First-principles data

crystal & case & theory & remark & result \\
\hline
Nd/Al co-doped BaTiO$_3$ perovskite (6 Nd replacing Ba and 6 Al replacing Ti per 8 f.u.) & one quasi-random cell, stress-free, space group Ama2 & r2SCAN+rVV10 & not checked against measurements; 4f levels left out & fraction of O character at the top of the valence band 0.96; Ti character of the CBM 0.84; O character of the CBM 0.14 \\
Sc-substituted perovskite BaTiO$_3$ (1 Sc_Ti + 1 H_i per 8 f.u.) & most stable of the configurations tested, unstressed, P1 space group & r2SCAN+rVV10 & not checked against measurements & fraction of O character at the top of the valence band 0.99; Ti character of the CBM 0.90; O character of the CBM 0.08 \\
TiO$_2$/SnO$_2$ superlattice (anatase structure, (001) orientation) & layers alternately 2 and 1 cation planes thick, unstressed cell, SG I41/amd & r2SCAN+rVV10 & not checked against measurements & fraction of O character at the top of the valence band 0.96; Ti character of the CBM 0.98 \\
8-formula-unit perovskite CaTiO$_3$ cell containing 2 Gd in place of Ca and 1 vacant Ca site & configuration: lowest-energy found, stress: none, space group: Pm & r2SCAN+rVV10 & not checked against measurements; 4f levels left out & fraction of O character at the top of the valence band 0.95; Ti character of the CBM 0.93; O character of the CBM 0.05 \\